[r2SCAN] Sr3C4Te [C2/m]: vertical energy gap from the conduction band edge to the next band up = 1.98 eV, closest approach in energy of the top valence band to the next lower band around the VBM = 0.55 eV, lowest hole effective mass in any crystal direction = 0.30 m_e, depth of the highest opposite-spin valence state below the valence band maximum = 0.00 eV, splitting between the top two valence bands at the VBM = 0.64 eV
[r2SCAN] Li3Zn2Be2Al3S10 [#1]: vertical energy gap from the conduction band edge to the next band up = 0.30 eV, closest approach in energy of the top valence band to the next lower band around the VBM = 0.01 eV, lowest hole effective mass in any crystal direction = 1.12 m_e, mh* along the heaviest direction = 2.43 m_e, depth of the highest opposite-spin valence state below the valence band maximum = 0.00 eV, splitting between the top two valence bands at the VBM = 0.06 eV
[r²SCAN+rVV10] orthorhombic DyAlO3: vertical energy gap from the conduction band edge to the next band up = 0.30 eV, closest approach in energy of the top valence band to the next lower band around the VBM = 0.00 eV, lowest hole effective mass in any crystal direction = 1.75 m_e, mh* along the heaviest direction = 4.06 m_e, depth of the highest opposite-spin valence state below the valence band maximum = 0.00 eV, splitting between the top two valence bands at the VBM = 0.01 eV
[r²SCAN+rVV10] Ba2CaMoO6 [#87]: vertical energy gap from the conduction band edge to the next band up = 1.05 eV, closest approach in energy of the top valence band to the next lower band around the VBM = 0.00 eV, lowest hole effective mass in any crystal direction = 2.54 m_e, mh* along the heaviest direction = 3.28 m_e, depth of the highest opposite-spin valence state below the valence band maximum = 0.00 eV, splitting between the top two valence bands at the VBM = 0.47 eV
[r²SCAN+rVV10] wurtzite AlAs [#186]: vertical energy gap from the conduction band edge to the next band up = 0.36 eV, closest approach in energy of the top valence band to the next lower band around the VBM = 0.00 eV, lowest hole effective mass in any crystal direction = 0.71 m_e, mh* along the heaviest direction = 1.12 m_e, depth of the highest opposite-spin valence state below the valence band maximum = 0.00 eV, splitting between the top two valence bands at the VBM = 0.00 eV
[r²SCAN+rVV10] TlGa3(BO3)4 [#167]: vertical energy gap from the conduction band edge to the next band up = 1.20 eV, closest approach in energy of the top valence band to the next lower band around the VBM = 0.02 eV, lowest hole effective mass in any crystal direction = 2.50 m_e, mh* along the heaviest direction = 5.64 m_e, depth of the highest opposite-spin valence state below the valence band maximum = 0.00 eV, splitting between the top two valence bands at the VBM = 0.20 eV
[r²SCAN+rVV10] Ag3InF6 [P21/c]: vertical energy gap from the conduction band edge to the next band up = 3.32 eV, closest approach in energy of the top valence band to the next lower band around the VBM = 0.00 eV, lowest hole effective mass in any crystal direction = 11.99 m_e, mh* along the heaviest direction = 41.75 m_e, depth of the highest opposite-spin valence state below the valence band maximum = 0.00 eV, splitting between the top two valence bands at the VBM = 0.08 eV
[r2SCAN] LaBiAl2O6 [#36]: vertical energy gap from the conduction band edge to the next band up = 0.00 eV, closest approach in energy of the top valence band to the next lower band around the VBM = 0.10 eV, lowest hole effective mass in any crystal direction = 1.40 m_e, mh* along the heaviest direction = 3.96 m_e, depth of the highest opposite-spin valence state below the valence band maximum = 0.00 eV, splitting between the top two valence bands at the VBM = 0.33 eV
[r²SCAN+rVV10] Al2Ge2TeO10 [#136]: vertical energy gap from the conduction band edge to the next band up = 0.72 eV, closest approach in energy of the top valence band to the next lower band around the VBM = 0.00 eV, lowest hole effective mass in any crystal direction = 1.34 m_e, mh* along the heaviest direction = 2.14 m_e, depth of the highest opposite-spin valence state below the valence band maximum = 0.00 eV, splitting between the top two valence bands at the VBM = 0.25 eV
[r2SCAN] Ge7Si3O20 [#65]: vertical energy gap from the conduction band edge to the next band up = 1.56 eV, closest approach in energy of the top valence band to the next lower band around the VBM = 0.05 eV, lowest hole effective mass in any crystal direction = 1.21 m_e, mh* along the heaviest direction = 2.30 m_e, depth of the highest opposite-spin valence state below the valence band maximum = 0.00 eV, splitting between the top two valence bands at the VBM = 0.40 eV
[r2SCAN] CaO2 [Pa-3]: vertical energy gap from the conduction band edge to the next band up = 0.00 eV, closest approach in energy of the top valence band to the next lower band around the VBM = 0.00 eV, lowest hole effective mass in any crystal direction = 3.05 m_e, mh* along the heaviest direction = 3.05 m_e, depth of the highest opposite-spin valence state below the valence band maximum = 0.00 eV, splitting between the top two valence bands at the VBM = 0.00 eV
[r²SCAN+rVV10] Dy6OsO12 [#148]: vertical energy gap from the conduction band edge to the next band up = 4.16 eV, closest approach in energy of the top valence band to the next lower band around the VBM = 0.10 eV, lowest hole effective mass in any crystal direction = 4.62 m_e, mh* along the heaviest direction = 4.66 m_e, depth of the highest opposite-spin valence state below the valence band maximum = 0.99 eV, splitting between the top two valence bands at the VBM = 0.29 eV
[r2SCAN] BiAlO3 [Pmc21]: vertical energy gap from the conduction band edge to the next band up = 2.29 eV, closest approach in energy of the top valence band to the next lower band around the VBM = 0.20 eV, lowest hole effective mass in any crystal direction = 0.45 m_e, mh* along the heaviest direction = 2.29 m_e, depth of the highest opposite-spin valence state below the valence band maximum = 0.00 eV, splitting between the top two valence bands at the VBM = 0.43 eV
[r²SCAN+rVV10] SbO(SO4)F [P21/c]: vertical energy gap from the conduction band edge to the next band up = 0.79 eV, closest approach in energy of the top valence band to the next lower band around the VBM = 0.00 eV, lowest hole effective mass in any crystal direction = 3.47 m_e, mh* along the heaviest direction = 12.2 m_e, depth of the highest opposite-spin valence state below the valence band maximum = 0.00 eV, splitting between the top two valence bands at the VBM = 0.14 eV
[r2SCAN] 15R-SiC: vertical energy gap from the conduction band edge to the next band up = 0.64 eV, closest approach in energy of the top valence band to the next lower band around the VBM = 0.00 eV, lowest hole effective mass in any crystal direction = 1.04 m_e, mh* along the heaviest direction = 1.55 m_e, depth of the highest opposite-spin valence state below the valence band maximum = 0.00 eV, splitting between the top two valence bands at the VBM = 0.00 eV [experiment: SiC (6H, P63mc): hole mass = 1 m_e (single overall value)]
[r²SCAN+rVV10] Ga2(SeO4)3 [#148]: vertical energy gap from the conduction band edge to the next band up = 1.91 eV, closest approach in energy of the top valence band to the next lower band around the VBM = 0.00 eV, lowest hole effective mass in any crystal direction = 7.01 m_e, mh* along the heaviest direction = 11.25 m_e, depth of the highest opposite-spin valence state below the valence band maximum = 0.00 eV, splitting between the top two valence bands at the VBM = 0.02 eV